Mg2Cr3GaS8 in #166, neutral Mg monovacancy, 28-atom cell, from the pure elements | r2SCAN+rVV10 (remark: not the ground state; doubtful: it includes the strain energy of another functional's geometry) | formation energy 5.0 eV
B5N3P2 in #160, neutral N monovacancy (site 3 of 3), 40-atom cell, from the pure elements | PET-OMAD-S (machine-learned potential) | formation energy 4.1 eV
MoCr2 in Fd-3m, neutral Mo-on-Cr antisite, 24-atom cell, Mo-rich | optB86b-vdW | formation energy 0.8 eV
PtPdAg14 in Amm2 | HSE06 | mean density of states in a window of roughly ±0.4 eV centred on EF 0.257 states/eV per atom
Ti4In, thin film exposing the (010) face, about 8 Å thick ({001} on the underlying tetragonal axes), with Sn for the outermost In | PBEsol | workfunction 4.0 eV
ordered AlTa0.5Nb0.5O4 in #5, neutral Al monovacancy (site 1 of 2), 24-atom cell, from the pure elements | r2SCAN | formation energy 12.6 eV
Zr3FeAl3Si2 in #157, neutral antisite Fe on the Zr sublattice, 27-atom cell | HSE06 | maximum local spin moment 3.347 Bohr magnetons
MnBiVO5 in #1 | r2SCAN+rVV10 | maximum local spin moment 4.307 Bohr magnetons
SrZn2Al6 in #123, neutral Sr monovacancy, 36-atom cell | r2SCAN | average nearest-neighbor outward relaxation at the defect site -0.045 Å | maximum host-atom displacement 0.110 Å
γ-TeO2, Y-for-Te substitution, 1 in 8 | r2SCAN | average distance from the dopant site to its 4 nearest neighbors 2.265 Å | ΔV/V (per-atom volumes) -1.105 %
NaAu3ZrTe4 in #215, neutral antisite Au on the Na sublattice, 36-atom cell | DD-PBE0 | computed largest energy gap near the Fermi level 1.126 eV | computed E_gap (HOMO-LUMO) 1.126 eV
(10-11)-oriented Ir4Ni surface in #166, 4.6 Å film | HSE06 | computed E_gap 0.0 eV
Cd5ZnS2Se4 in Cm, neutral Se-on-S antisite (site 2 of 2), 36-atom cell, from the pure elements | r2SCAN+D3(BJ)-ATM | formation energy 0.3 eV
Pd5Au2Cu in #139, neutral antisite Pd on the Au sublattice, 32-atom cell | r2SCAN | mean density of states in a window of roughly ±0.4 eV centred on EF 1.057 states/eV per atom
In9SnBi2 in P4/mmm, neutral In vacancy (site 4 of 4), 24-atom cell | HISS | mean density of states in a window of roughly ±0.4 eV centred on EF 0.441 states/eV per atom
BaAgSb in #109 | r2SCAN | cell parameter a 4.797 Å | lattice parameter c 16.75 Å | ρ_calc 6.323 g/cm3 | mean NN distance 3.072 Å | minimum interatomic distance 2.776 Å